Calculated properties

* In2S2Se(100) surface (C2), 4.9 Å slab: rVV10 calculated electronic band gap 0.65 eV
* CoNiSi4 (C2/m), Co_Si^{0} center (next to 3 Co, 1 Ni and 6 Si), periodic cell with 36 atoms: GGA-PBE average DOS within approximately ±0.4 eV of the Fermi level 0.312 states/eV per atom, spin polarisation near the Fermi level -7.90 %
* Bi4Sb4Se6Te5S (Pm): PBEsol+D3 (remark: doubtful: it includes the strain energy of another functional's geometry) E_f -0.27 eV atom⁻¹
* TiSnSe4 (P2/m), 2D form, 2-layer: DFT-LDA average DOS within approximately ±0.2 eV of the Fermi level 0.237 states/eV per atom